- amorphous InGaZnO4 of low density (5.24 g/cm³), O atom (neighbours Zn at 2.01 Å (which has 4 O), Zn at 2.01 Å (4 O), In at 2.15 Å (6 O), In at 2.24 Å (6 O); 2.38 Å from the defect) at an O vacancy (charge +2; the missing O was bonded to 2 In and 1 Zn; nearest metals In at 2.0 Å, In at 2.1 Å, Zn at 2.3 Å, Ga at 3.1 Å and Zn at 3.2 Å), 1 eV broadening, energy scale calibrated to ZnO's measured peak: r2SCAN with a full core hole (remark: not checked against measurements; a learned potential made the glass; includes a lasting rearrangement of the glass) maximum cross-section σ$_{max}$ of the 1st of 3 O K-edge absorption peaks 1.19 Mb, oxygen K-edge photoabsorption cross section at peak 2 of 3 0.78 Mb, peak absorption cross section σ$_{peak}$ at the oxygen K edge (3rd peak out of 3) 0.53 Mb